With HSE06, we obtain for monoclinic Ti3SiO8 (space group Pm) a calculated largest eigenvalue gap in the neighborhood of the Fermi level of 4.308 eV and a calculated ε(lowest unoccupied) − ε(highest occupied) of 4.308 eV.